Computed values

Crystal  Symmetry  Theory  Result
La3AsP2  I4/mmm, No. 139  r2SCAN+rVV10  states at the Fermi level per eV per atom of its element (La 5d) 0.012; states at the Fermi level per eV per atom of its element (La 4f) 0.005; states at the Fermi level per eV per atom of its element (As 4s) 0.00; states at the Fermi level per eV per atom of its element (As 4p) 0.031; states at the Fermi level per eV per atom of its element (P 3p) 0.016
Bi2Sn3Te6  R3m, No. 160  r2SCAN+rVV10  states at the Fermi level per eV per atom of its element (Bi 6s) 0.001; states at the Fermi level per eV per atom of its element (Bi 6p) 0.25; states at the Fermi level per eV per atom of its element (Sn 5s) 0.022; states at the Fermi level per eV per atom of its element (Sn 5p) 0.040; states at the Fermi level per eV per atom of its element (Te 5s) 0.011; states at the Fermi level per eV per atom of its element (Te 5p) 0.058
Sc2Fe3Al  R-3m, No. 166  r2SCAN  states at the Fermi level per eV per atom of its element (Sc 3d) 0.50; states at the Fermi level per eV per atom of its element (Fe 3d) 0.56; states at the Fermi level per eV per atom of its element (Al 3p) 0.25
Y3ZrPt12  P4/mmm, No. 123  r2SCAN  states at the Fermi level per eV per atom of its element (Y 4d) 0.21; states at the Fermi level per eV per atom of its element (Zr 4d) 0.25; states at the Fermi level per eV per atom of its element (Pt 5d) 0.61